DFT results

HSE06 gives LiHg2TlTe4 [I-42m, no. 121] a calculated energy band gap of 0.77 eV.
ωB97X gives pyrite-type SiO2 [Pa-3] a calculated energy band gap of 12.10 eV. Experimentally, SiO2 (phase not stated) has a band gap of 9.0 eV (300 K).
TM predicts that RhPt6Ag3 [P3m1, no. 156] has a calculated energy band gap of 0.00 eV.
PBEsol+D3(BJ) gives Mg2SbAs3 [Cmc21] a calculated energy band gap of 0.56 eV.